Simulation summary

## the reaction Nb(CH3O)2* → Nb(CH3O)* + CH3O* on Si-terminated NbSi2(10-12)
rev-vdW-DF2 results
remark: the saddle has no imaginary mode on a rigid slab
Nb-O bond length in the transition state (breaking bond): 2.99 angstrom
net Bader charge of the adsorbate at the transition state: -0.04 e
zero-point vibrational energy correction to the forward reaction barrier: -0.01 eV